Simulation summary

PBEsol on HSE06 geometries predicts that the Ge–Fe complex (Ge_{Si}–Fe_{i}) in diamond cubic silicon (Fd-3m, #227) (charge +1, spin 3/2, about Cs symmetry, nucleus: Si with 4 Si at 2.33 to 2.39 Å and 1 Fe at 2.47 Å, 2.47 Å from the atom with the most spin) has a Voronoi atomic spin population ρ of 0.054 electrons.